compound, space group, system, theory, result
BaMg, #221, -, MS-PBEl, density of states within about 0.2 eV of the Fermi energy 0.846 states/eV per atom; average v_F 5.051 10⁵ m/s
LaPtAs, I41md, -1.5% biaxial strain in the (110) plane, OFR2, volume per atom 22 Å3/atom